First-principles data

r2SCAN run on La2NiGa12 [P4/nbm] (remark: has imaginary modes) finished: maximum phonon frequency = 253 cm-1
r2SCAN run on Cs2MnRhH6 [P-3m1] (remark: has imaginary modes; may be too low, without LO-TO splitting) finished: maximum phonon frequency = 1459 cm-1